{"compound": "ThReSi", "space_group": "I41md", "method": "r²SCAN", "V/N [Å³/atom]": 21.3}
{"compound": "LiSiB", "space_group": "F-43m", "method": "HSE06", "calculated band gap [eV]": 0.67}